Simulation summary

| Crystal | Symmetry | System | Functional | Result |
|---|---|---|---|---|
| Zr2SnPtS8 | P3m1 | fixed Zr2SnPtSe8 cell | r2SCAN+D3(BJ) | mean NN distance 2.559 Å; S-site bond length averaged over the 3 nearest neighbours 2.559 Å |
| LaN | Fddd | fixed LaO cell | GGA-PBEsol | mean NN distance 2.315 Å; N-site bond length averaged over the 4 nearest neighbours 2.345 Å |
| BiInO3 | Pmc2_1 | fixed BiGaO3 cell | HSE | mean NN distance 2.025 Å; In-site bond length averaged over the 5 nearest neighbours 2.024 Å |
| NbIrSi | F-43m | fixed NbIrGe cell | HSE | mean NN distance 2.582 Å; Si-site bond length averaged over the 4 nearest neighbours 2.582 Å |
| Ti3Mo2Si2C7 | R3m | (0001) in-plane biaxial strain of -2.25%, no out-of-plane cell relaxation | r²SCAN | mean NN distance 1.938 Å; d_min(Ti–first shell) 1.974 Å; longest Ti–X distance (X = first-shell neighbor) 2.071 Å |
| Sc2Se3 | C2/c | on the lattice of Sc2S3 | r²SCAN | mean NN distance 2.599 Å; Se-site bond length averaged over the 4 nearest neighbours 2.618 Å |
| RbNa2Sc3S6 | Cm | fixed RbNa2Sc3Se6 cell | HSE | mean NN distance 2.723 Å; first-shell ⟨d⟩ at the S site 2.754 Å |
| ordered BaPdTe0.75Se0.25 | Imm2 | (010) in-plane biaxial strain of +3%, no out-of-plane cell relaxation | r²SCAN | mean NN distance 3.013 Å; d_min(Te–first shell) 2.783 Å; longest Te–X distance (X = first-shell neighbor) 2.804 Å |
| YScAlN3 | P3m1 | uniaxially strained by +2.4% along [1-100], zero transverse strain | r²SCAN | mean NN distance 2.228 Å; d_min(N–first shell) 2.153 Å; longest N–X distance (X = first-shell neighbor) 2.373 Å |
| CaSnAs2O8 | C2/m | on the lattice of CaSnP2O8 | HSE | mean NN distance 1.746 Å; As-site bond length averaged over the 4 nearest neighbours 1.672 Å |
| Y4MoAl3 | I4/mmm | fixed Sc4MoAl3 cell | r²SCAN | mean NN distance 2.902 Å; Y-site bond length averaged over the 14 nearest neighbours 3.109 Å |
| CrB4 | Immm | uniaxially strained by +1.6% along [100], zero transverse strain | r²SCAN | mean NN distance 1.801 Å; d_min(B–first shell) 1.729 Å; longest B–X distance (X = first-shell neighbor) 1.864 Å |
| WSn3S6Te2 | P3m1 | fixed WMo3S6Te2 cell | r2SCAN+rVV10 | mean NN distance 2.561 Å; Sn-site bond length averaged over the 6 nearest neighbours 2.626 Å |
| NaSrZnBi | F-43m | fixed NaSrHgBi cell | r²SCAN | mean NN distance 3.419 Å; Zn-site bond length averaged over the 8 nearest neighbours 3.419 Å |
| ordered In0.5Ga0.5N | P3m1 | uniaxially strained by -3% along [0001], zero transverse strain | r²SCAN | mean NN distance 1.977 Å; d_min(Ga–first shell) 1.902 Å; longest Ga–X distance (X = first-shell neighbor) 2.016 Å |
| HfTi3CN3 | Pm-3m | on the lattice of HfZr3CN3 | GGA-PBEsol | mean NN distance 2.284 Å; Ti-site bond length averaged over the 6 nearest neighbours 2.284 Å |
| CdIn2S4 | I-42m | shear strain of +3% between the [001] and [100] directions | r²SCAN | mean NN distance 2.490 Å; d_min(In–first shell) 2.481 Å; longest In–X distance (X = first-shell neighbor) 2.484 Å |
| Pb2BiNbO6 | C2/m | on the lattice of Ba2BiNbO6 | HSE | mean NN distance 2.149 Å; Pb-site bond length averaged over the 5 nearest neighbours 2.605 Å |
| ordered Rb2Se0.5Te0.5 | P4/mmm | fixed K4SeTe cell | r²SCAN | mean NN distance 3.395 Å; Rb-site bond length averaged over the 10 nearest neighbours 3.756 Å |
| NbCoSi | F-43m | on the lattice of VCoSi | r²SCAN | mean NN distance 2.330 Å; Nb-site bond length averaged over the 4 nearest neighbours 2.330 Å |
| RbLi2SeCl | I4mm | on the lattice of CsLi2SeCl | HSE | mean NN distance 2.726 Å; Rb-site bond length averaged over the 20 nearest neighbours 4.016 Å |
| Ir2CuAl4 | R-3m | shear strain of +0.75% between the [1-100] and [11-20] directions | r²SCAN | mean NN distance 2.501 Å; d_min(Ir–first shell) 2.474 Å; longest Ir–X distance (X = first-shell neighbor) 2.891 Å |
| CaVO3 | R3c | fixed CaNbO3 cell | r²SCAN | mean NN distance 1.935 Å; V-site bond length averaged over the 6 nearest neighbours 2.042 Å |
| Ag2CuSn | P4/mmm | fixed Pd2CuSn cell | r²SCAN | mean NN distance 2.772 Å; Ag-site bond length averaged over the 12 nearest neighbours 2.791 Å |